DFT results

1. MnF2 [Pbcn]: DFT (r2SCAN) largest local moment 4.20 μ_B, magnetisation μ0M 0.00 T, E(lowest non-FM order) − E(FM) -32 meV per magnetic atom [observed: MnF2 (rutile, P42/mnm): ordered moment = 5 μB (for Mn)]